Q: What does r2SCAN+D3(BJ) give for a (001) slab of calcium fluorotitanate (CaTiF$_{6}$) [Fm$\bar{3}$m] (slab thickness = 16.5 Å)?
A: The electron affinity is 4.7 eV.

Task: estimate the r2SCAN result for a (001) slab of potassium tribromide (KBr$_{3}$) [P$\bar{1}$] (slab thickness = 21.0 Å).
Answer: electron affinity 4.5 eV

Q: What does HSE06 give for In$_{2}$Al$_{3}$P$_{4}$Sb (11$\bar{2}$0) [R3m] (slab thickness = 8.2 Å)?
A: The electron affinity is 3.9 eV.

Q: What does r2SCAN give for a two-dimensional structure of InGeS$_{3}$?
A: The electron affinity is 4.5 eV.

Task: estimate the LDA result for a two-dimensional structure of PoHgSe$_{2}$ [C2/m] (thickness of 3 layers).
Answer: electron affinity 4.7 eV

Task: estimate the HSEsol result for a two-dimensional structure of InSnTe [R$\bar{3}$m] (thickness of 2 layers).
Answer: electron affinity 4.5 eV

Q: What does optB88-vdW give for AgPS (100) [Pnma] (slab thickness = 11.8 Å)?
A: The electron affinity is 4.6 eV.

Q: What does PBEsol give for the (11-20) surface of KGeO6I [P312] (10.1 Å film)?
A: The electron affinity is 5.8 eV.

Task: estimate the HSE06 result for MnFe$_{2}$F$_{8}$ (110) [I$\bar{4}$2m] (slab thickness = 10.0 Å) (remark: not the ground state).
Answer: electron affinity 6.1 eV

Q: What does HISS give for SrHfP$_{2}$ (11$\bar{2}$0) [R3m] (slab thickness = 11.5 Å)?
A: The electron affinity is 3.2 eV.

Task: estimate the MS2 result for chalcopyrite BeGeAs$_{2}$ (110) (slab thickness = 11.4 Å).
Answer: electron affinity 4.7 eV

Task: estimate the PBEsol result for a (110) slab of WTiO$_{4}$ (t$_{film}$ ≈ 7 Å, surface ∥ parent {100}_tet, Se replacing the outermost O).
Answer: electron affinity 5.1 eV

Task: estimate the LDA+U result for NiTi$_{2}$O$_{5}$ (001) [Cmcm] (slab thickness = 9.8 Å).
Answer: electron affinity 3.3 eV

Q: What does LDA give for SnPtO$_{4}$ (100) [Cmmm] (slab thickness = 6.5 Å)?
A: The electron affinity is 6.6 eV.

Task: estimate the HISS+SOC result for CsMo$_{3}$S$_{3}$ (0001) [P6$_{3}$/m] (slab thickness = 4.4 Å).
Answer: electron affinity 3.6 eV

Q: What does r2SCAN give for Ca$_{2}$MgAsSb (100) [Cmc2$_{1}$] (slab thickness = 6.6 Å)?
A: The electron affinity is 3.3 eV.

Task: estimate the BEEF-vdW result for the (010) surface of Rb2CaSn2Se4 [C2/m] (8.3 Å film).
Answer: electron affinity 3.2 eV

Q: What does r2SCAN give for the (001) surface of Cs3H2F [Immm] (6.5 Å film)?
A: The electron affinity is 0.6 eV.

Task: estimate the r2SCAN result for pyrite-type SiN$_{2}$ (001) (slab thickness = 8.9 Å).
Answer: electron affinity 2.2 eV

Q: What does HSE06 give for a (001) slab of silicon(IV) oxide (SiO$_{2}$) [P2$_{1}$/c] (slab thickness = 12.3 Å)?
A: The electron affinity is 2.0 eV.
As measured, SiO2 (amorphous) has an electron affinity of 0.9 eV (298 K).

Task: estimate the HSE06 result for NaMg$_{2}$AlS$_{4}$ (100) [I$\bar{4}$2m] (slab thickness = 15.0 Å).
Answer: electron affinity 3.6 eV

Q: What does TM give for a two-dimensional structure of TlGeF$_{2}$Br [P2$_{1}$/m] (thickness of 2 layers) (remark: doubtful: the cell may not be fully relaxed)?
A: The electron affinity is 3.2 eV.

Q: What does HSE06+D3 give for a sheet of ZrSn3Se8 [P2/m] (1 layer)?
A: The electron affinity is 5.7 eV.

Q: What does AM05 give for ordered Cd$_{0.6}$Hg$_{0.4}$Se (11$\bar{2}$0) [R3m] (slab thickness = 8.6 Å)?
A: The electron affinity is 4.2 eV.

Task: estimate the r2SCAN result for a sheet of GeRhTe3 [R-3] (3 layers).
Answer: electron affinity 4.4 eV

Q: What does PBEsol give for Ba$_{2}$MgSeO$_{6}$ (110) [Fm$\bar{3}$m] (slab thickness = 11.2 Å)?
A: The electron affinity is 4.7 eV.

Task: estimate the GAM result for Se on the S site (site 1 of 3) in a sheet of InAlS$_{3}$ (on 1 of 24 sublattice sites).
Answer: electron affinity 4.5 eV

Task: estimate the HISS result for the (10-11) surface of Sc2Te3 [R-3c] (8.9 Å film).
Answer: electron affinity 4.1 eV

Q: What does HSE12 give for SrZrPI (11$\bar{2}$0) [R3m] (slab thickness = 8.1 Å) (remark: doubtful)?
A: The electron affinity is 1.9 eV.

Task: estimate the PBEsol+D3(BJ) result for Te substituting for Se (site 4 of 5) in a sheet of Ga6Se5S (1 in 15) (remark: doubtful).
Answer: electron affinity 3.7 eV

Q: What does SCAN+rVV10 give for a (100) film of Cd3Zn2S5 (about 8 Å thick ({110} on the underlying cubic axes), with Te for the outermost S)?
A: The electron affinity is 3.5 eV.

Task: estimate the mTASK result for a (001) slab of indium orthovanadate (InVO$_{4}$) (with a thickness of about 7 Å).
Answer: electron affinity 4.0 eV